Simulation summary

tetragonal V2CrAl (#131) | PBEsol | formation energy: -0.11 eV per atom
cubic Y2AuMg (#225) | r²SCAN | formation energy: -0.47 eV per atom
tetragonal Zr8NiPtAlGa (#75), superlattice period 2 + 2 | SevenNet-l3i5 (machine-learned potential) | formation energy: -0.45 eV per atom
CoIn2 (P4/mmm) | PBEsol | formation energy: -0.02 eV per atom